First-principles data

## zinc monosulfide (ZnS) in No. 216, 90° partial dislocation of Shockley type, Burgers vector 1/6⟨112⟩, line along ⟨110⟩, glide plane (111), lowest core structure found, dipole array with cores 18 Å apart
HSE06 on r2SCAN geometries results
remark: this method missed its lab check
E_HOMO − E_VBM(bulk) over both dislocation cores, with bulk Eg = 3.38 eV: 1.71 eV
lowest unoccupied level relative to the bulk VBM (over both cores, bulk band gap 3.38 eV): 2.75 eV

## monoclinic (P21/c) HfO2 with Fe on 18.8% of the cation sites and compensating vacancies on 4.69% of the O sites, stress-free, one quasi-random Hf26Fe6O61 cell
r2SCAN+rVV10 results
effective coordination number of iron: 5.1
average bond length of Fe: 2.000 Å
effective coordination number of hafnium: 6.5
average bond length of Hf: 2.114 Å
effective coordination number of oxygen: 3.3
average bond length of O: 2.095 Å

## CH3C(CH)NC* fragmentation step giving CH3CCH* + CN* on a CoSi(100) slab with an Co/Si mixed termination
harmonic transition-state theory on optB88-vdW//rev-vdW-DF2 results
remark: the same calculation in rev-vdW-DF2 missed its lab check on barriers
log10 k_fwd (s⁻¹) at 200 °C: 1.8
log10 k_fwd (s⁻¹) at 300 °C: 3.7
log10 k_fwd (s⁻¹) at 400 °C: 5.1
base-10 logarithm of the per-site reverse rate constant in s⁻¹ at 300 °C and unit coverages: 6.4

## interstitial carbon near the 4H-SiC(1-100)/SiO2 interface, 1.1 Å into the amorphous SiO2 from interface 1, bonded to 1 C + 1 O at charge +2, bonded to 1 O + 2 Si at charge -2
TASK results
remark: one site in one model; includes a wider rearrangement of the stack; the same calculation in HSE06 missed its lab check
U_eff = E(q+1) + E(q−1) − 2E(q) at q = 0: 1.26 eV

## 5-layer MoS2 slab with the stacking sequence AbA-BaB-AcA-BaB-AbA, sites lettered from the bottom, anions in capitals
optB86b-vdW results
remark: not checked against measurements
VBM relative to the vacuum level above: -5.480 eV
E_CBM − E_vac (top side): -4.511 eV

## the reaction cyclo[CH2CH2CH2CHCHCH]* → chd* + H* on Ir(211), chd: 1,3-cyclohexadiene
rev-vdW-DF2 results
C-H separation at the saddle point for the dissociating bond: 1.40 Å
magnitude of the TS imaginary frequency with the slab atoms held fixed: 460 cm^-1
net Bader charge on the adsorbate in the activated complex: 0.04 e
zero-point energy correction to the forward activation energy: -0.12 eV

## the gas-phase ion-pair formation e⁻ + HO2 → O2⁺ + H⁻ + e⁻, parent molecule: hydroperoxyl radical
r2SCAN-D4//ωB97X-D3(BJ) results
remark: not checked against measurements
thermochemical threshold at 0 K: 13.65 eV

## reaction CH* → C* + H* on Si-terminated PtSi(011) (axes b < a < c)
harmonic transition-state theory on optB88-vdW//rev-vdW-DF2 results
remark: the same calculation in rev-vdW-DF2 missed its lab check on barriers; the surface itself rearranges
log10 k_fwd (s⁻¹) at 200 °C: -7.8
log10 k_fwd (s⁻¹) at 300 °C: -4.1
log10 k_fwd (s⁻¹) at 400 °C: -1.5
base-10 logarithm of the per-site reverse rate constant in s⁻¹ at 300 °C and unit coverages: 1.6

## HCl-adsorbed a-HfO2 (5.0 HCl/nm², initially bare surface), removal of one surface atom as H2O(g), 1.20 nm² cell
rev-vdW-DF2//r2SCAN+rVV10 results
remark: not checked against measurements; a rebuilt layer, which a real surface needn't reach; an upper bound; one patch of a glass that a learned potential made
E_removal (easiest site found, any ligands from the surface): 1.51 eV

## unsupported 5-cation-layer Hf0.5Zr0.5O2 (-111) slab cleaved from the monoclinic P21/c phase, Hf and Zr in alternate planes, with 4 × (O added as a peroxide) on each face per 44 Å² cell
one-shot HSE06 on r2SCAN+rVV10 orbitals and geometries results
remark: not checked against measurements; the k-mesh can miss a band edge
depth of the valence band maximum below the higher of the two surface vacuum levels: 8.36 eV
IE (lower-E_vac face): 8.31 eV
electron affinity (E_vac − EC), higher-E_vac face: 3.95 eV
E_vac − E_CBM on the side where the vacuum level is lower: 3.91 eV
calculated band gap (counting any surface states): 4.41 eV

## gas-phase ion-pair formation e⁻ + CuCp(NH3) → CuCp⁻ + NH3⁺ + e⁻
PBE0-D3(BJ)//ωB97X-D3(BJ) results
remark: not checked against measurements; a structure keeps a stray imaginary mode
thermochemical threshold at 0 K: 10.61 eV

## bare (110) face of tungsten, (cyclopentadienyl)trimethoxohafnium adsorbed on a full inhibitor layer of aniline (bound by aniline → C6H6N* + ½ H2; 2.0 per nm²), less one molecule per cell,, 1.48 nm² cell
transition-state theory on r2SCAN+rVV10 results
remark: not checked against measurements; with estimated vibrations
Arrhenius activation energy for molecular desorption (250 °C): 3.21 eV
lg(A/s⁻¹) for desorption of the undissociated molecule, T = 250 °C: 24.4
lg(k_des/s⁻¹), molecular desorption, T = 150 °C: -13.9
lg(k_des/s⁻¹), molecular desorption, T = 250 °C: -6.6
lg(k_des/s⁻¹), molecular desorption, T = 350 °C: -1.6

## fourth intermediate in the aqueous cleavage of the Si-N bond of Si(NH2)2F-NHSiH3 (a cluster model of silicon nitride) by HF, 2 further explicit waters, etchant at 1 mol/L, associative path; at this point: adduct
ωB97M-V/SMD//B3LYP-D4 results
WBI(Si–N_leaving): 0.42
intrinsic atomic orbital partial charge on the central silicon atom: 1.84 e
IAO charge on the leaving N: -0.92 e
Wiberg bond index of the newly formed Si–O bond: 0.61

## the gas-phase ion-pair formation e⁻ + GaFBr → GaF⁺ + Br⁻ + e⁻
CCSD(T)//ωB97X-D3(BJ) results
remark: not checked against measurements
thermochemical threshold at 0 K: 8.61 eV

## gallium mononitride (GaN), native nitrogen interstitial, net spin 1 μB at charge +2 and 2 μB at charge +1
DFT-r2SCAN results
remark: one charge would lose its carrier to a band
ΔQ (+2/+1): 2.05 amu^½ Å
ΔR_max between charge states +2 and +1: 0.16 Å

## the gas-phase dissociative ionization e⁻ + WF5(OEt) → WF4(OEt)⁺ + F + 2 e⁻
B2GP-PLYP-D3(BJ)//ωB97X-D3(BJ) results
remark: not checked against measurements
thermochemical threshold at 0 K: 12.65 eV